Q: What does HISS give for a Si vacancy with added 2 H near the interface of Si₄O₅N₂ on Si(001) (3.4 Å into the Si from interface 1) (remark: one site in one model; the same calculation in HSE06 missed its lab check)?
A: The transition level above valence band of Si (+1/0) is 0.14 eV and the transition level above valence band of Si (0/-1) is 1.12 eV.

Q: What does DFT (r2SCAN) give for interstitial Si near the interface of HfO2/SiO2 on Si(001) (1.3 Å into the amorphous HfO2 from interface 2, the first interface of SiO2 with HfO2, bonded to 1 Hf + 3 O at charge +2, bonded to 3 O + 1 Si at charge 0) (remark: one site in one model; one charge is only metastable; the glass itself may hold the carrier; includes a wider rearrangement of the stack; its depth differs with its charge; the same calculation in HSE06 missed its lab check)?
A: The transition level above valence band of Si (+1/0) is 0.94 eV.

Task: estimate the HISS result for a silicon vacancy close to the Si(111)/SiO₂ interface (1.9 Å into the Si from interface 1, at a site bonded to 4 Si) (remark: one site in one model; a nearby site is lower; a lower state of another sort isn't counted; the same calculation in HSE06 missed its lab check).
Answer: transition level above valence band of Si (+1/0) 0.54 eV

Task: estimate the TASK result for Si on Hf's site near the interface of Hf0.5Zr0.5O2/SiO2 on Si(001) (0.8 Å into the amorphous SiO2 from interface 2, the first interface of SiO2 with Hf0.5Zr0.5O2, at a site bonded to 5 O) (remark: one site in one model; one charge is only metastable; includes a wider rearrangement of the stack; not converged with the cell's size; the same calculation in HSE06 missed its lab check).
Answer: transition level above valence band of Si (0/-1) 2.96 eV and transition level above valence band of Si (0/-2) 1.95 eV

Task: estimate the hybrid DFT (HSE06) result for nitrogen vacancy near the Si₃N₄/Si(001) interface (0.3 Å into the amorphous Si3N4 from interface 1) (remark: one site in one model; one charge is only metastable; the defect moves or rebonds away from this site; the carrier is trapped on other atoms nearby; this method missed its lab check).
Answer: transition level above valence band of Si (+1/0) 3.95 eV